tetragonal Cl3CsSr(100) surface, d_slab = 15.5 Å; PBEsol+D4+SOC; ionization potential 6.8 eV
MgS2(001) surface (space group Pa-3), d_slab = 12.1 Å; LAK; ionization potential 5.9 eV
HfS4W(100) surface (space group P21), d_slab = 11.3 Å; DFT-PBEsol; ionization potential 4.9 eV
La2O3(0001) surface (space group R-3c), d_slab = 7.7 Å; hybrid DFT (HSE06); ionization potential 4.0 eV
BrH4P (space group P4/nmm), atomically thin sheet, 1 layer thick; rev-vdW-DF2; ionization potential 6.5 eV
Hf3S2Se6Ti (space group C2), atomically thin sheet, 1 layer thick; r2SCAN+D3(BJ); ionization potential 5.9 eV
Cu2SeSiTe2(110) surface (space group Cmc21), d_slab = 12.1 Å; WC; ionization potential 4.8 eV
Pb2SSe(110) surface (space group P4/nmm), d_slab = 12.3 Å; DFT-PBEsol; ionization potential 4.5 eV
F6Mn2Sr(10-11) surface (space group P-31m), d_slab = 14.0 Å; r2SCAN+rVV10; ionization potential 5.0 eV
CuRbTe3(001) surface (space group C2/c), d_slab = 3.8 Å; hybrid DFT (HSE06); ionization potential 5.4 eV
CaO5Sr4(001) surface (space group I4/m), d_slab = 10.1 Å; N12-SX; ionization potential 4.3 eV
Li2O3Ti(010) surface (space group C2/c), d_slab = 12.8 Å; DFT-PBEsol; ionization potential 6.4 eV
Mg2Se5Zn3(100) surface (space group I-4m2), d_slab = 8.1 Å; DFT (r2SCAN); ionization potential 6.2 eV
Ag2As2CaLi2(10-11) surface (space group R-3m), d_slab = 3.7 Å; r2SCAN+SOC; ionization potential 3.5 eV
ScAlO3 (space group P21/m), (010) surface, 11.3 Å film; DFT-PBEsol; ionization potential 5.5 eV
Ga2MnO4(110) surface (space group C2/m), d_slab = 11.5 Å; DFT (LDA) (remark: not the ground state); ionization potential 4.6 eV